Simulation summary

PET-OMat-S (machine-learned potential) predicts that a neutral vacant Sb site (next to 3 Al and 1 Ga) in trigonal AlGaInSb₃ (P3m1) (pure-element reservoirs, 24-atom supercell) has a formation energy of 3.0 eV. r2SCAN+rVV10 predicts that hexagonal Al₃Pd₂NiY₃ (P6̄) has a density of states within about 0.4 eV of the Fermi level of 0.628 states/eV per atom and an energy of mixing from YNiAl and YPdAl in the P-62m structure of 12.29 meV/atom. DFT-PBEsol gives the (100) surface of orthorhombic AgIrSi₂ (Pmn2₁) (thickness t = 7.1 Å) a surface energy of 1.1 J/m². DFT-r2SCAN gives As-site Sb in alpha-Rh₂As (12.5% Sb doping) a lattice constant a of 5.735 Å, a mean distance from the doped site to its 8 nearest neighbours of 2.565 Å and a change in volume per atom of 2.084 %. PBE+D3 predicts that the (0001) surface of β-trisilicon tetranitride (thickness t = 4.4 Å) (remark: doubtful: it includes the strain energy of another functional's geometry) has a surface energy of 3.1 J/m². Experiment gives Si3N4 (phase not stated) a mean surface energy of 1.8 J/m² (powder, clean, not oxidised). DFT-PBE predicts that WMoO6 (P4mm) has a lattice constant a of 5.313 Å and a lattice constant c of 4.107 Å. DFT-r2SCAN predicts that Lu-site Sc in B2 IrLu (12.5% Sc doping) (remark: doubtful) has a density of states within about 0.4 eV of the Fermi level of 0.413 states/eV per atom. DFT-PBEsol gives hexagonal Ag₂Ba₂CS (P6̄m2) a lattice constant a of 4.262 Å, a lattice constant c of 8.785 Å, a density of 6.422 g/cm³, a mean distance to the nearest neighbour of 2.676 Å and a shortest distance between two atoms of 2.461 Å. DFT-r2SCAN gives a nanosheet of Pt₃SnS₂Se₆ a mean distance to the nearest neighbour of 2.477 Å, a height between the outermost atoms of 2.874 Å, a lattice constant a of 7.382 Å, a lattice constant b of 12.78 Å, a mean distance from Pt to its 6 nearest neighbours of 2.488 Å and a mean distance from Sn to its 6 nearest neighbours of 2.658 Å. DFT-PBE predicts that the (11-20) surface of In2PSb (R3m) (8.8 Å film) has an ionization potential of 4.8 eV. DFT-PBEsol predicts that Ca-site Ti in 6R-calcium disilicide (substitution level 1/8) has a lattice constant a of 3.826 Å, a lattice constant c of 29.12 Å, a mean distance from the doped site to its 7 nearest neighbours of 2.822 Å and a change in volume per atom of -3.719 %. DFT-PBEsol gives Cd substituting for In in In4SbAs3 (P-43m) (12.5% Cd) a calculated gap between filled and empty levels of 0.000 eV. DFT-PBEsol gives monoclinic Ti₂FeS₄ (C2/m) a volume of 15 Å³ per atom. DFT (LDA) gives the (001) surface of ZnBi (Pbca) (4.1 Å film) an electron affinity of 3.7 eV. MACE-MPA-0 (machine-learned potential) predicts that the (110) surface of orthorhombic SnTiS₄ (Imma) (thickness t = 5.0 Å) has a surface energy of 0.3 J/m². r2SCAN+rVV10 predicts that monoclinic arsenious sulfide (C2/m) has a highest zone-centre vibration of the computed cell of 354.5 cm⁻¹. HSE03 gives a nanosheet of PtSnS₄ a calculated band gap of 2.0 eV. DFT-PBEsol predicts that monoclinic ZnMgS₂ (Cm) has a calculated band gap of 2.7 eV. GFN1-xTB (tight binding) gives trigonal GeSi₇C₄ (P3m1) a density of states within about 0.4 eV of the Fermi level of 0.136 states/eV per atom. DFT-PBE predicts that the (11-20) surface of CdZn4S3Te2 (R3m) (8.3 Å film) has an ionization potential of 5.5 eV. DFT-r2SCAN gives a neutral vacant Hf site (site 2 of 2) in monoclinic Hf₃CN₂ (C2/m) (periodic cell with 30 atoms) a density of states within about 0.4 eV of the Fermi level of 0.200 states/eV per atom. vdW-DF-cx predicts that the (112̄0) surface of rhombohedral B₂NP (R3m) (thickness t = 7.2 Å) has an ionization potential of 5.1 eV. DFT-PBEsol predicts that Lu-site Sc in C15 Fe₂Lu (12.5% Sc doping) has a density of states within about 0.4 eV of the Fermi level of 0.920 states/eV per atom, a spin polarisation near the Fermi level of -3.40 %, a net spin moment of the cell of 23.84 μB and a largest spin moment on one atom of 1.782 μB. SevenNet-0 (machine-learned potential) gives rhombohedral GaAlScInO₆ (R3) an elastic Debye temperature of 558.5 K. HSE06@PBE gives a (110) surface slab of boron nitride (film thickness ~9 Å) a calculated band gap of 3.8 eV. DFT-PBE predicts that the (100) surface of tetragonal TaTiO₄ (I4̄m2) (thickness t = 5.9 Å) has a density of states within about 0.2 eV of the Fermi level of 0.408 states/eV per atom, a spin polarisation near the Fermi level of 34.17 % and a largest spin moment on one atom of 0.134 μB. HSE06@PBE predicts that monoclinic MoWTe₄ (Cm) has a calculated band gap of 1.2 eV. r2SCAN+SOC gives the (100) surface of orthorhombic W₃GeSi₅ (Fmm2) (thickness t = 9.1 Å) a density of states within about 0.2 eV of the Fermi level of 0.462 states/eV per atom. DFT-r2SCAN predicts that a neutral vacant C site (site 2 of 5) in rhombohedral TaSi₄C₅ (R3m) (periodic cell with 40 atoms) has a density of states within about 0.4 eV of the Fermi level of 0.156 states/eV per atom. DFT-PBE predicts that orthorhombic TiHfGe₂Si₂ (F222) has a density of states within about 0.4 eV of the Fermi level of 0.359 states/eV per atom. DFT-PBEsol predicts that the (112̄0) surface of trigonal AlInSb₂ (P3m1) (thickness t = 8.9 Å) has an electron affinity of 3.9 eV. DFT-PBEsol predicts that the (100) surface of PdNiSi2 (P21) (9.0 Å film) has a work function of 5.0 eV.